With r²SCAN, we obtain for an additional titanium atom in the amorphous Ru80P20 matrix (starting positions at the largest voids, after relaxation, mean over sites) (remark: not checked against measurements; a learned potential made the glass) a formation energy in the Ti-rich limit (bulk Ti reference) of -1.12 eV. Calculations on wurtzite AlN with 4.17% Mg and 2.08% Ta on the cation sublattice (fully relaxed, single Al45Mg2TaN48 SQS, single domain) with r²SCAN (remark: not checked against measurements) yield a piezoelectric stress constant e33 of 1.57 C/m², a piezoelectric stress constant e31 of -0.58 C/m², a piezoelectric stress constant e15 of -0.30 C/m² and an e31,f of -1.06 C/m². With r2SCAN+rVV10, we obtain for brookite TiO2 with 1 Al for Ti and 1 F for O in 8 formula units (most stable arrangement identified, P1 cell fully relaxed at 0 GPa) (remark: not checked against measurements; the brookite cell's phonons weren't tested) a mean distance between titanium and its coordinating neighbours of 1.935 Å, an ECN of Ti of 5.6, a mean distance between aluminum and its coordinating neighbours of 1.889 Å and an ECN of Al of 6. With PBE0-D3(BJ)//ωB97X-D3(BJ), we obtain for the gas-phase dissociative electron attachment e⁻ + InF(NH2) → InF⁻ + NH2 (remark: not checked against measurements) a thermodynamic threshold energy at 0 K of 0.55 eV. Calculations on one Cd interstitial in carbon-doped oxide (SiCOH) with one in four bridges being CH2 (q = 0, mean over supercells) with r²SCAN (remark: not checked against measurements; the glass is a bond-switching model; a saddle is unconfirmed) yield an effective migration barrier over 10 Å, measured from the lowest site of 1.03 eV. With rev-vdW-DF2, we obtain for solid Ti(C14H24N)(C7H7) (C14H24N has SMILES Cc1c(C(C)(C)C)[n-]c(C(C)(C)C)c1C, C7H7 has SMILES C1=CC=C[CH-]C=C1) (molecular crystal, space group P212121, 4 formula units per primitive cell, hypothetical packing copied from the Zr analogue) (remark: this method missed its lab check on differences between like compounds; this functional's sublimation energies depend on the pseudopotentials) a sublimation energy excluding zero-point and thermal contributions of 125.2 kJ/mol, a ΔH_sub(298 K) estimated as ΔE_static − 2RT of 120.2 kJ/mol, a static sublimation energy without molecular relaxation of 129.0 kJ/mol and a monomer relaxation energy E(optimized) − E(crystal geometry) of -3.8 kJ/mol. Calculations on the reaction Co(CO)3(NO)* → Co(CO)3* + NO* on Si-terminated CoSi2(111) precovered with 16.1 Si per nm² (1.12 nm² cell) with rev-vdW-DF2 (remark: this method missed its lab check on clean surfaces' barriers; the clean surface's value is doubtful; it binds differently on the clean surface) yield a ΔETS relative to the clean surface (gas-phase reference for both) of 0.16 eV. With rev-vdW-DF2, we obtain for SiH3(NEt2) adsorbed on Ir(111), with a quarter layer of O in fcc hollows (2×2) (coverage 0.98 per nm², reacted: split into SiC4H11N (on Ir and O), OH (with O from the surface, unbound) and H (on Ir), 2 Si-H bonds opened) (remark: not checked against measurements; other products may be lower) an energy of reactive adsorption from the gas phase, negative for exothermic adsorption of -4.20 eV.